When HfTi3Mo2Pt2 (space group I4mm) (+2.4% biaxial strain in the (110) plane) is calculated with GGA-PBEsol, the lowest optical-branch frequency at the BZ center (negative for an imaginary mode) is 63.94 cm-1.
We ran rVV10 on bismuth selenochloride (BiSeCl) (space group P2_1/m) and found that its lowest optical-branch frequency at the BZ center (negative for an imaginary mode) is 37.03 cm-1.
We ran GGA-PBEsol on CdSnGeZnO4 (space group Pm) and found that its lowest optical-branch frequency at the BZ center (negative for an imaginary mode) is 62.28 cm-1.
We ran r²SCAN on AlSc3GaN5 (space group R3m) and found that its lowest optical-branch frequency at the BZ center (negative for an imaginary mode) is 102.4 cm-1 and its lattice thermal conductivity perpendicular to the c axis at 300 K is 7.857 W/(m K).
When SrAuCuGe2 (space group I-4m2) is calculated with PET-OMAD-S (machine-learned potential), the lowest optical-branch frequency at the BZ center (negative for an imaginary mode) is 20.36 cm-1.
When perovskite bismuth indate (space group Pna2_1) (ε_biax = +1.5% in the (010) plane) is calculated with GGA-PBEsol, the lowest optical-branch frequency at the BZ center (negative for an imaginary mode) is 61.27 cm-1.
When PtCd2 (space group Fm-3m) is calculated with LDA+SOC, the lowest optical-branch frequency at the BZ center (negative for an imaginary mode) is 131.1 cm-1.
We ran SG4 on Ni3InSn2 (space group P6/mmm) (ε_biax = -3% in the (0001) plane) and found that its lowest optical-branch frequency at the BZ center (negative for an imaginary mode) is 75.04 cm-1.
When Ga2Al2As3Sb (space group C2) (-3% biaxial strain in (001), no Poisson relaxation) is calculated with GFN1-xTB (tight binding), the lowest optical-branch frequency at the BZ center (negative for an imaginary mode) is 26.20 cm-1.
We ran HSE on CsLiMnTe2 (space group I-4m2) (ε_biax = -1.6% in the (001) plane) (remark: not the ground state) and found that its lowest optical-branch frequency at the BZ center (negative for an imaginary mode) is 47.46 cm-1.
When calcia (CaO) (-1.5% uniaxial strain parallel to [110]) is calculated with r²SCAN, the lowest optical-branch frequency at the BZ center (negative for an imaginary mode) is 282.8 cm-1.
We ran r²SCAN on CsCaTlF4 (space group I4mm) and found that its lowest optical-branch frequency at the BZ center (negative for an imaginary mode) is -64.44 cm-1, its mean high-frequency relative permittivity is 2.588, its polarization-averaged long-wavelength refractive index is 1.609 and its optical birefringence (extraordinary minus ordinary) is 0.002.
When RuRhZnSn (space group F-43m) is calculated with GGA-PBEsol (remark: doubtful: differences from other cells or methods may come from unequal k-meshes, smearings or other settings), the lowest optical-branch frequency at the BZ center (negative for an imaginary mode) is 171.8 cm-1.
When spinel CdIn2O4 (space group Fd-3m) (+2.4% biaxial strain in the (111) plane) is calculated with PBEsol+D3(BJ), the lowest optical-branch frequency at the BZ center (negative for an imaginary mode) is 76.51 cm-1.
When In2Ga2Sb3As (space group P3m1) is calculated with PET-MAD-S 1.6 (machine-learned potential), the lowest optical-branch frequency at the BZ center (negative for an imaginary mode) is 32.16 cm-1.
We ran r²SCAN on InAlN2 (space group R3m) and found that its lowest optical-branch frequency at the BZ center (negative for an imaginary mode) is 64.48 cm-1.
When Al3PAs2 (space group I-4m2) (ε_biax = -0.8% in the (110) plane) is calculated with GFN1-xTB (tight binding), the lowest optical-branch frequency at the BZ center (negative for an imaginary mode) is 60.77 cm-1.
When SrSnPbTe3 (space group Imm2) (on the lattice of CaSnPbTe3) is calculated with GGA-PBEsol, the lowest optical-branch frequency at the BZ center (negative for an imaginary mode) is 39.09 cm-1.
We ran MACE-MPA-0 (machine-learned potential) on Rh2CuAl (space group P4/mmm) and found that its lowest optical-branch frequency at the BZ center (negative for an imaginary mode) is 94.45 cm-1.
We ran r²SCAN on Hg4ZnS4Se (space group R3m) and found that its lowest optical-branch frequency at the BZ center (negative for an imaginary mode) is 18.54 cm-1.
When LiNbCu4 (space group F-43m) is calculated with HSE, the lowest optical-branch frequency at the BZ center (negative for an imaginary mode) is 73.84 cm-1.
When Li2PdO3 (space group C2/m) is calculated with GGA-PBEsol, the lowest optical-branch frequency at the BZ center (negative for an imaginary mode) is 180.2 cm-1, the mean high-frequency relative permittivity is 6.569 and the polarization-averaged long-wavelength refractive index is 2.563.
We ran r²SCAN on InAl2NAs2 (space group P3m1) (ε_biax = -0.5% in the (0001) plane) and found that its lowest optical-branch frequency at the BZ center (negative for an imaginary mode) is 58.68 cm-1.
When Mn2Fe2PdNi (space group P2/m) is calculated with r²SCAN, the lowest optical-branch frequency at the BZ center (negative for an imaginary mode) is 86.27 cm-1.
We ran PET-OMat-S (machine-learned potential) on Mo2NiRh (space group Cmmm) and found that its lowest optical-branch frequency at the BZ center (negative for an imaginary mode) is 76.28 cm-1.
When PdNiGe (space group P4/nmm) (ε_biax = +0.75% in the (110) plane) is calculated with PET-OMAD-S (machine-learned potential), the lowest optical-branch frequency at the BZ center (negative for an imaginary mode) is 84.29 cm-1.
We ran GGA-PBEsol on Ba3MgO (space group Pm-3m) and found that its lowest optical-branch frequency at the BZ center (negative for an imaginary mode) is 44.54 cm-1, its total EPC strength λ is 0.691 and its electron MFP at 300 K is 3.050 nm.
When In5As4Sb (space group R3m) is calculated with PET-MAD-S 1.6 (machine-learned potential), the lowest optical-branch frequency at the BZ center (negative for an imaginary mode) is 28.68 cm-1.
We ran r²SCAN on MgHg2ZnSe4 (space group R3m) and found that its lowest optical-branch frequency at the BZ center (negative for an imaginary mode) is 19.55 cm-1.
When lanthanum tantalate (LaTaO4) (space group I4_1/a) (ε_biax = +1.2% in the (001) plane) is calculated with r²SCAN, the lowest optical-branch frequency at the BZ center (negative for an imaginary mode) is 72.97 cm-1.
When WMoS4 (space group P-6m2) is calculated with BEEF-vdW, the lowest optical-branch frequency at the BZ center (negative for an imaginary mode) is 16.59 cm-1.
When Ga4AlP2Sb3 (space group R3m) is calculated with SevenNet-0 (machine-learned potential), the lowest optical-branch frequency at the BZ center (negative for an imaginary mode) is 26.57 cm-1.